DFT results

## reaction cyclo[C(CH2CH3)CH2CHCHCHCH]* → PhEt* + H* on Ru(10-15), PhEt: ethylbenzene
rev-vdW-DF2 results
remark: this method missed its lab check
activation barrier from the adsorbed reactant: 0.47 eV

## SiF2I2_ad → SiF2I_ad + I_ad on TiSi2(021) (C49 phase, Si termination, axes b > c > a)
r2SCAN+rVV10//rev-vdW-DF2 results
remark: the same calculation in rev-vdW-DF2 missed its lab check
activation barrier from the adsorbed reactant: 0.24 eV
energy of the transition state relative to the gas-phase reactant: -0.21 eV

## reaction CN* → C* + N* on Ir(111) precovered with 7.8 CH per nm², lateral cell area: 1.03 nm²
rev-vdW-DF2 results
remark: this method missed its lab check on clean surfaces' barriers; the barrier may be too high, as the path starts above the reactants' lowest state
activation barrier from the adsorbed reactant: 3.01 eV
reverse activation barrier from the separately adsorbed products: 1.85 eV
energy of the transition state less that on the clean surface, both relative to the gas: 1.40 eV

## reaction Rh(cod)(Cp)* → Rh(cyclo[CCHCHCHCH])(cod)* + H* on Rh(111) precovered with 10.2 H per nm², 1.57 nm² cell, cod: 1,5-cyclooctadiene
rev-vdW-DF2 results
remark: this method missed its lab check on clean surfaces' barriers; the barrier may be too high, as the path starts above the reactants' lowest state
activation barrier from the adsorbed reactant: 0.42 eV
energy of the transition state less that on the clean surface, both relative to the gas: 0.10 eV

## CH2N* dissociation to CH2* + N* on the CoAl(110) surface exposing both Al and Co
optB88-vdW//rev-vdW-DF2 results
remark: the same calculation in rev-vdW-DF2 missed its lab check
activation barrier from the adsorbed reactant: 1.85 eV

## dissociation of adsorbed HCOOH into adsorbed CHOH and O on Mo(321)
RPBE//rev-vdW-DF2 results
activation barrier from the adsorbed reactant: 0.89 eV
energy of the transition state relative to the gas-phase reactant: -0.18 eV

## the reaction Al(N(CH3)2)I* → Al(N(CH3)2)* + I* on Al-terminated Al3Ta(110)
r2SCAN+rVV10//rev-vdW-DF2 results
remark: the same calculation in rev-vdW-DF2 missed its lab check
activation barrier from the adsorbed reactant: 0.84 eV

## the reaction SiCl* → Cl* + Si* on Si-terminated NiSi2(111)
rev-vdW-DF2 results
remark: this method missed its lab check; the barrier may be too low, as DFT didn't follow the whole path
activation barrier from the adsorbed reactant: 0.34 eV

## CH2CHC(a) → CHCHC(a) + H(a) on the Al-terminated (001) face of θ-CuAl2
rev-vdW-DF2 results
remark: this method missed its lab check
activation barrier from the adsorbed reactant: 1.41 eV

## bond cleavage in CO2* forming CO* + O* on Si-terminated tetragonal MoSi2(112) after preadsorption of 12.1 O atoms nm⁻², lateral cell area: 1.24 nm²
RPBE//rev-vdW-DF2 results
remark: the surface itself rearranges; the layer has a lower arrangement that the search missed; the barrier may be too high, as the path starts above the reactants' lowest state; the layer rearranges into a higher form than its reference, and a lower one may exist; may include a further rebuilding of the surface
activation barrier from the adsorbed reactant: 1.22 eV

## the reaction AlCl3F* → AlCl2F* + Cl* on Al-terminated γ-TiAl(110)
rev-vdW-DF2 results
remark: this method missed its lab check
activation barrier from the adsorbed reactant: 0.01 eV

## *MoO2(NH)Cl → *MoO2Cl + *NH on β-Mo2N(001) (Mo/N-terminated)
rev-vdW-DF2 results
remark: this method missed its lab check; the program warned about an electronic state
activation barrier from the adsorbed reactant: 1.08 eV

## the reaction Ti(HBr)(NH)Br2* → Ti(NH)Br2* + HBr* on N/Ti-terminated TiN(100)
r2SCAN+rVV10//rev-vdW-DF2 results
remark: the same calculation in rev-vdW-DF2 missed its lab check; freeing the products takes more than this barrier; a reactant or product has no intact minimum
activation barrier from the adsorbed reactant: 0.11 eV

## reaction cyclo[CCCHCHCHCH]* → CCHCHCHCHC* on Ru/Si-terminated CsCl-type RuSi(110)
optB88-vdW//rev-vdW-DF2 results
remark: the same calculation in rev-vdW-DF2 missed its lab check
activation barrier from the adsorbed reactant: 1.20 eV

## decomposition of adsorbed SiCl2 to adsorbed SiCl and adsorbed Cl on silicon-terminated CoSi2(111) with 16.1 preadsorbed silicon atoms per square nanometer, lateral cell area: 1.12 nm²
RPBE//rev-vdW-DF2 results
activation barrier from the adsorbed reactant: 0.60 eV
reverse activation barrier from the separately adsorbed products: 0.89 eV
energy of the transition state relative to the gas-phase reactant: -0.51 eV
energy of the transition state less that on the clean surface, both relative to the gas: 0.32 eV

## CH4* dissociation to CH3* + H* on the NiSi(111) surface exposing both Ni and Si
r2SCAN+rVV10//rev-vdW-DF2 results
remark: the same calculation in rev-vdW-DF2 missed its lab check
activation barrier from the adsorbed reactant: 1.09 eV
energy of the transition state relative to the gas-phase reactant: 0.92 eV

## dissociation of adsorbed CH3CH(CH3)NC(CH3)NC(CH3)2O into adsorbed CH3CH(CH3)NC(CH3)NC(CH3)CH3 and O on Cu(111)
rev-vdW-DF2 results
remark: this method missed its lab check; the top lies below the separated reactants or products
activation barrier from the adsorbed reactant: 0.88 eV

## SiCl2I_ad → SiCl2_ad + I_ad on PtSi (011) (Si-terminated, axes b < a < c)
optB88-vdW//rev-vdW-DF2 results
remark: the same calculation in rev-vdW-DF2 missed its lab check
activation barrier from the adsorbed reactant: 0.18 eV

## surface reaction Al(Me-amd)Cl(ads) → Al(Me-amd)(ads) + Cl(ads) on RhAl(110) with mixed Al/Rh termination, Me-amd: N,N'-dimethylacetamidinate
rev-vdW-DF2 results
remark: this method missed its lab check
activation barrier from the adsorbed reactant: 0.34 eV

## elementary step HF* → F* + H* on the Ni-terminated (100) surface of δ-phase Ni2Si in the b < a < c axis setting
rev-vdW-DF2 results
remark: this method missed its lab check
activation barrier from the adsorbed reactant: 0.51 eV
energy of the transition state relative to the gas-phase reactant: 0.21 eV

## dissociation of adsorbed CH2C(C)NCHC into adsorbed CHC(C)NCHC and H on Ni(111)
r2SCAN+rVV10//rev-vdW-DF2 results
remark: the same calculation in rev-vdW-DF2 missed its lab check
activation barrier from the adsorbed reactant: 0.73 eV

## surface decomposition of SiClI3* to SiI3* + Cl* on the Si termination of Mo3Si(110)
r2SCAN+rVV10//rev-vdW-DF2 results
remark: the same calculation in rev-vdW-DF2 missed its lab check; only an estimate, as no saddle converged; further bonds break past the saddle
activation barrier from the adsorbed reactant: 0.86 eV
energy of the transition state relative to the gas-phase reactant: -1.48 eV

## reaction CNH2* → CNH* + H* on Si-terminated ZrSi2(021) (axes c < a < b)
RPBE//rev-vdW-DF2 results
activation barrier from the adsorbed reactant: 0.81 eV

## surface decomposition of SiH2OCH3* to SiHOCH3* + H* on the Si termination of TaSi2(10-12)
RPBE//rev-vdW-DF2 results
remark: the surface itself rearranges
activation barrier from the adsorbed reactant: 0.38 eV